LaYLu2O6 (P4/mmm)
functional: DFT-r2SCAN
electron band mass: 0.74 m₀

C3H20N4Se10 (Fmm2), with the lattice vectors of C3H20N4S10
functional: B1WC
theoretical smallest valence-to-conduction band gap at the same k-point: 2.022 eV

Pt3Ni5 (I-4m2)
functional: DFT-PBEsol
elastic modulus C13: 195.6 GPa
elastic modulus C33: 330.6 GPa
elastic modulus C44: 130.5 GPa
largest local magnetic moment (spin contribution): 0.770 μB
Poisson's ratio (Hill): 0.322
aggregate compressional wave velocity VP: 4.987 km s⁻¹

EuPdRuGe2 (I-4m2)
functional: MACE-MPA-0 (machine-learned potential)
Hill shear modulus: 40.21 GPa
VRH Young's modulus: 104.6 GPa
elastic modulus C11: 129.1 GPa
elastic modulus C12: 64.47 GPa
elastic modulus C13: 70.61 GPa
elastic modulus C33: 118.3 GPa

Zr5Sn2C3 (R-3m)
functional: optB86b-vdW
remark: doubtful: it includes the strain energy of another functional's geometry
heat of formation: -0.94 eV/atom

V2InC (P63/mmc)
functional: DFT-r2SCAN
heat of formation: -0.46 eV/atom

CaPb3Ge2O8 (C2)
functional: DFT-PBEsol
remark: doubtful
mh* (harmonic average over directions): 1.238 m₀

Mg2SiS4 (P-3m1)
functional: DFT-HSE06
volume per atom: 19.9 A^3/atom

CrAu3 (I4/mmm)
functional: WC
density of states within about 0.4 eV of the Fermi energy: 0.330 states/eV per atom
largest local magnetic moment (spin contribution): 3.549 μB

V2Ti4C3N3 (P3m1)
functional: DFT-r2SCAN
remark: doubtful: two programs disagree under PBEsol
net spin moment: 0.21 Bohr magnetons per atom

Ta2MoSe4Te2 (P3m1), +3% isotropic strain within the (0001) plane
functional: DFT-HSE06
density of states within about 0.2 eV of the Fermi energy: 0.566 states/eV per atom

NbCu2Al (P4/mmm)
functional: DFT-r2SCAN
length of lattice vector a: 2.852 Å
unit-cell edge length c: 6.789 Å
density: 7.426 g/cm3
average nearest-neighbor distance ⟨dNN⟩: 2.577 Å

Mg3As2O8 (Cmce)
functional: DFT-HSE06
theoretical Eg: 4.97 eV

PtV2S6 (C2/m), at 3 GPa
functional: r²SCAN+D3(BJ)
volume per atom: 16.4 A^3/atom

NaScSe2 (P63/mmc)
functional: TM
volume per atom: 22.8 A^3/atom

PtNiF2 (R-3m), +1.2% biaxial strain in the (0001) plane
functional: r²SCAN+rVV10
net spin moment: 0.50 Bohr magnetons per atom